## C₉H₇N₅ [P1̄]
r2SCAN+rVV10 results
effective electron mass at 14° to the [110] direction: 1.8 m_e
effective electron mass at 20° to the a* axis: 4.1 m_e
electron effective mass me* at 15° from the (001) normal: 8.4 m_e

## FeIr₄ZnGa₂ [P4/mmm]
r²SCAN results
nearest-neighbour Fe–Ir distance: 2.60 angstrom
nearest-neighbour Ir–Ga distance: 2.60 angstrom
nearest-neighbour Ir–Zn distance: 2.61 angstrom

## NaTl₃Zn₂F₈ [P3̄m1]
r²SCAN results
me* (∥ ab): 0.73 m_e
electron effective mass along c: 0.50 m_e

## VCr₂Mn [Immm]
r²SCAN results
interband part of Im ε(ω) at a photon energy of 3 eV: 23
interband part of Im ε(ω) at a photon energy of 5 eV: 11

## Pd12Te [P-1]
r²SCAN results
palladium 4d density of states at the Fermi energy per eV per palladium atom: 1.06
tellurium 5s density of states at the Fermi energy per eV per tellurium atom: 0.091
tellurium 5p density of states at the Fermi energy per eV per tellurium atom: 0.43

## Au₃In₂Bi₂ [C2/m]
r2SCAN+rVV10 results
bulk modulus K: 56 GPa

## La₄SnSbN [Cmcm]
r2SCAN+rVV10 results
total spin magnetic moment with spin-orbit coupling: 1.48 μB per formula unit

## NiCo₂PdTe₆ [R3]
r²SCAN results
average QTAIM atomic volume of Ni: 12.8 Å³
average QTAIM atomic volume of Co: 12.6 Å³
average QTAIM atomic volume of Pd: 18.2 Å³
average QTAIM atomic volume of Te: 27.5 Å³

## Sc₃CuZn₂ [P4/mmm]
r²SCAN results
Cu-site Vzz: -0.06 ×10²¹ V/m²
ηQ(Cu): 0.00
magnitude of CQ(Cu): 0.344 MHz
highest ν_NQR(Cu): 0.172 MHz
Zn-site Vzz: -0.12 ×10²¹ V/m²
ηQ(Zn): 0.00

## C₈H₉NO₆ [P1̄]
HSE06 results
calculated smallest valence-to-conduction band separation at the same k-point: 3.88 eV
calculated band gap in the presence of spin-orbit coupling: 3.83 eV

## MnAgZn₃ [Cmcm]
r²SCAN results
elastic stiffness C11: 179 GPa
elastic stiffness C12: 43.8 GPa
elastic stiffness C13: 52.3 GPa
elastic stiffness C22: 190 GPa
elastic stiffness C23: 78.3 GPa
elastic stiffness C33: 182 GPa

## K₂CeS₃ [C2/m]
r2SCAN+rVV10 results
E_form: -1.85 eV atom⁻¹

## Sc3TiTa3N8 [R-3m]
r²SCAN results
Fermi-level density of states g(EF) in the presence of SOC: 0.24 per eV per atom
atomisation energy per atom including spin-orbit effects: 6.89 eV atom⁻¹

## Zr₂InGa₂ [P4/mbm]
r²SCAN results
real permittivity ε′ at 633 nm: 7.4
imaginary part of the dielectric function at 633 nm: 21

## CoTi₂S₄ [Fd3̄m]
r²SCAN results
free-carrier plasma frequency: 1.35 eV
root-mean-square Fermi velocity: 1.64 ×10⁵ m/s
product of resistivity and mean free path: 50.9 ×10⁻¹⁶ Ω m²
transport spin polarization Pt: -98 %

## ordered SrIn₁.₅Ga₀.₅ [Cm]
r²SCAN results
mean Bader charge on strontium atoms: 1.32 e
mean Bader charge on indium atoms: -0.65 e
mean Bader charge on gallium atoms: -0.69 e